{"formula": "a-Te-Se-Sb-Si (32 at.% Se, 20 at.% Sb and 13 at.% Si, balance Te)", "xc": "r²SCAN with HSE06's shift", "remark": "a learned potential made the glass; this method failed a lab check: Tauc gap, between like materials", "calculated Tauc-plot optical bandgap [eV]": 1.08}
{"formula": "a-S-Te-Ge (30 at.% Te and 17 at.% Ge, balance S)", "xc": "r²SCAN with HSE06's shift", "remark": "a learned potential made the glass; this method failed a lab check: Tauc gap, between like materials", "calculated Tauc-plot optical bandgap [eV]": 1.24}